r²SCAN on HSE06 geometries run on monoclinic Ga2O3, Li–Li complex (Li_Ga–Li_i), charge 0, spin 1/2, on the Ga site with 4 O at a mean 1.84 Å, about C1 symmetry, nucleus: Li with 3 O at 1.79 to 1.95 Å, 1 Li at 2.24 Å and 1 Ga at 2.49 Å, part of the defect, 3.14 Å from the atom with the most spin (remark: a lower, rearranged state exists; the sign means little, as η is near 1) finished: e²qQ/h for ⁷Li = 0.33 MHz